DFT results

* bare W(110) vs. amorphous Si3N4 (4.3 nm⁻² NH2, 4.3 nm⁻² NH), initial uptake of bis(ethylbenzene)molybdenum after the inhibitor bis(dimethylamino)dimethylsilane (100 Pa; a layer with a one-molecule gap in each cell wherever it stays), precursor at 10 Pa: transition-state theory on rev-vdW-DF2//r2SCAN+rVV10 (no better than guessing on published processes) (remark: this method missed its lab check on sticking probabilities; first steps on ideal surfaces, not a film's selectivity; one patch of a glass that a learned potential made; the slab has a lower form; this approach missed its lab check on selectivity; uptake on Si3N4 is rough; uptake on W(110) may be too high) log10 of the uptake rate on W(110) over that on Si3N4 (150 °C) 19.3, log10 of the uptake rate on W(110) over that on Si3N4 (250 °C) 16.9, log10 of the uptake rate on W(110) over that on Si3N4 (350 °C) 15.3